Simulation summary

| Compound | Symmetry | System | Functional | net magnetic moment μ [μB per atom] |
|---|---|---|---|---|
| FeGeSi | Fmmm | +3% biaxial strain in the (001) plane, other dimensions held | DFT-LDA | 0.0 |
| VZnCuO4 | P4_122 | - | PBE+U | 0.0 |
| ReWCo2O8 | P2 | - | DFT (PBE) | 0.4 |
| Ru2LaNaO6 | Amm2 | (001) biaxial strain, ε = +1% | DFT (PBE) | 0.1 |